Computed values

According to r2SCAN+rVV10, the (0001) surface of YI2 (space group P-3m1) has a surface energy of 0.12 J/m2.
According to HSE06, LiRh₄InGa₄ (space group P4/m, tetragonal) has a theoretical band gap of 0.00 eV.
According to r2SCAN+rVV10, Rb5Gd2Sc3O10 (space group Cmcm) has a volume of 15.6 Å³/atom.
At the r2SCAN level, the (0001) facet of C40 vanadium disilicide shows a surface energy of 2.08 J/m2.
At the r2SCAN level, YNb4C5 (space group C2/m) shows a density of 7.21 g/cm³, an energy above competing phases of 48 meV/atom, a cohesive energy of 7.38 eV/atom and a states at Fermi level of 0.35 per eV per atom.
At the r2SCAN level, Ni₃Cu₂ (space group R3̄m, rhombohedral) shows an energy of formation of 0.02 eV/atom.
According to r2SCAN+rVV10, Ba₃GeI₂ (space group C2/m, monoclinic) has a density of 4.70 g/cm³, an energy above competing phases of -38 meV/atom and a cohesive energy of 3.71 eV/atom.
At the the study of doping limits (r2SCAN, against HSE06's band edges) level, ordered Cd₀.₅Zn₀.₅GeAs₂ (space group I4̄, tetragonal) shows a n-type doping limit below the conduction-band bottom of -0.24 eV and a p-type doping limit above the valence-band top of -0.11 eV.
At the r2SCANh level, Cs2SiSb2 (space group Ibam) shows an energy of formation of -0.47 eV/atom.
According to r2SCAN, zirconium diarsenide (ZrAs₂) (space group Pnnm, orthorhombic) has a bulk modulus of 110 GPa.
According to r2SCAN, PdPt₄SiSb (space group P4/mmm, tetragonal) has an energy of formation of -0.50 eV/atom.
According to r2SCAN+U, scaled to measurement, CaPtTeO₆ (space group P312, trigonal) has an energy of Mn²⁺'s emission from r2SCAN+U of 2.40 eV.